Calculated properties

We ran G₀W₀@r²SCAN on ZrSI [Pmmn, #59] (start: r²SCAN) and found that its G_0W_0(r²SCAN) QP spectral weight Z at the Fermi energy is 0.64, its G0W0 band narrowing at the Fermi level (r2SCAN starting point) is -1 % and its occupied band width W$_{occ}$ (G0W0 starting from r²SCAN) is 1.23 eV.